| Formula | Method | Remark | Distance to the nearest Co atom (at its lowest site) [Å] | Height above the clean surface's outermost atom (at its lowest site) [Å] | Bader charge (at its lowest site) [e] | Magnitude of its Hirshfeld spin moment (at its lowest site) [μB] |
|---|---|---|---|---|---|---|
| one Co adatom on Co(0001) with substitutional Cu at x = 0.25 in the first atomic layer | RPBE | the added element's arrangement is assumed | 2.28 | 1.52 | 0.06 | 2.16 |